When C2 Ge1 Si1 in P3m1 (+3.6% isotropic strain within the (11-20) plane) is calculated with MACE-MPA-0 (machine-learned potential), the cell volume per atom is 12 Å³/atom.
We ran PET-OMat-S (machine-learned potential) on κ-Fe3AlC in Pm-3m (+1.5% uniaxial strain along [001], other dimensions held) and found that its E(ε) − E(0) is 3.106 meV atom⁻¹ and its uniaxial stress σ (positive in tension) is 6.209 GPa.